Calculated properties

ZnBeSe₂ in Pmc2₁, No. 26, neutral V_Se center (site 2 of 2), pure-element reservoirs, 32-atom supercell by rVV10 (remark: doubtful: it includes the strain energy of another functional's geometry) → defect formation energy 2.99 eV
Si₄C in C2/m, No. 12, neutral V_Si center (site 3 of 4), 30-atom simulation cell, Si-rich chemical potentials by PET-MAD-S 1.6 (machine-learned potential) → defect formation energy 1.27 eV
La₂CaSbN in P4/mmm, No. 123, neutral La_Ca center, pure-element reservoirs, 40-atom supercell by r2SCAN → defect formation energy -0.22 eV
Sn₂W₂S₇Se in Cm, No. 8, neutral Se_Sn center (next to 5 S and 1 Se), pure-element reservoirs, 36-atom supercell by r²SCAN+SOC (remark: doubtful: it includes the strain energy of another functional's geometry) → defect formation energy 1.87 eV
AuHf₃N in Pm3̄m, No. 221, neutral V_Au center, pure-element reservoirs, 40-atom supercell by LDA (remark: doubtful: it includes the strain energy of another functional's geometry) → defect formation energy 4.96 eV
Hf₃C₂Si in P6₃/mmc, No. 194, neutral Bᵢ center, pure-element reservoirs, 36-atom supercell by HSE06 (remark: doubtful: it includes the strain energy of another functional's geometry) → defect formation energy -0.16 eV
TiSnS4 in P-3m1, neutral S vacancy (site 4 of 4), 36-atom cell, from the pure elements by rVV10 → defect formation energy 1.74 eV
Ba₂P₇Br in P2₁/m, No. 11, neutral V_P center (site 3 of 5), pure-element reservoirs, 40-atom supercell by SevenNet-l3i5 (machine-learned potential) → defect formation energy 1.44 eV
Co₃IrSi₂ in Pmc2₁, No. 26, neutral Si_Co center (next to 4 Co, 4 Ir and 5 Si), pure-element reservoirs, 24-atom supercell by r²SCAN+rVV10 (remark: doubtful: it includes the strain energy of another functional's geometry) → defect formation energy 0.38 eV
Mg15Si in P-6m2, neutral N interstitial, 48-atom cell, Si-rich by MACE-MPA-0 (machine-learned potential) → defect formation energy -1.30 eV
SnTiScN in P6₃mc, No. 186, neutral V_Ti center, pure-element reservoirs, 32-atom supercell by r2SCAN → defect formation energy 2.31 eV
V2MoCr in P4/mmm, neutral V-on-Mo antisite, 32-atom cell, from the pure elements by N12 (remark: doubtful: it includes the strain energy of another functional's geometry) → defect formation energy 0.07 eV
La2NiPtO6 in P21/c, neutral O vacancy (site 3 of 3), 40-atom cell, from the pure elements by PBEsol → defect formation energy 2.85 eV
Ga₂Pd₃Mn in P4/mmm, No. 123, neutral Mn_Ga center, pure-element reservoirs, 24-atom supercell by PET-OMat-S (machine-learned potential) (remark: doubtful: it relaxed to a cell whose proportions differ from the given one's by over 8%) → defect formation energy 0.46 eV
Sc2Pt3Al in R-3m, neutral O interstitial, 24-atom cell, from the pure elements by MS0 (remark: doubtful: it includes the strain energy of another functional's geometry) → defect formation energy -2.44 eV
Zn₁₄AgHf in Amm2, No. 38, neutral Ag_Zn center (next to 12 Zn), pure-element reservoirs, 32-atom supercell by optB88-vdW (remark: doubtful: it includes the strain energy of another functional's geometry) → defect formation energy -0.04 eV
Ni₄PdPt₄Fe₃ in Pm, No. 6, neutral V_Ni center (next to 4 Fe, 4 Ni, 2 Pd and 2 Pt), pure-element reservoirs, 24-atom supercell by HSE06 (remark: doubtful: it includes the strain energy of another functional's geometry) → defect formation energy 1.70 eV
Ti₃Zr₂C₅ in R3̄m, No. 166, neutral V_Ti center (site 2 of 2), pure-element reservoirs, 40-atom supercell by r2SCAN → defect formation energy 9.68 eV
Cd5ZnSTe5 in Pmm2, neutral S interstitial, 24-atom cell, from the pure elements by PBEsol → defect formation energy 0.84 eV
Zn₂Au₂Ba₃As₄ in P3̄m1, No. 164, neutral V_As center (3-fold site), pure-element reservoirs, 33-atom supercell by PET-OMat-S (machine-learned potential) → defect formation energy 2.21 eV
SnAgPd₂ in P4/mmm, No. 123, neutral V_Ag center, pure-element reservoirs, 32-atom supercell by HSE06 (remark: doubtful: it includes the strain energy of another functional's geometry) → defect formation energy 0.42 eV
Na2LiIrCl6 in R3, neutral Na interstitial, 40-atom cell, from the pure elements by PET-OMat-S (machine-learned potential) → defect formation energy -1.54 eV
Ti6CN2O3 in P-1, neutral N vacancy, 36-atom cell, from the pure elements by r²SCAN+rVV10 → defect formation energy 4.19 eV
Na2InBiI6 in R3, neutral Na vacancy (site 2 of 2), 40-atom cell, from the pure elements by PBEsol → defect formation energy 2.48 eV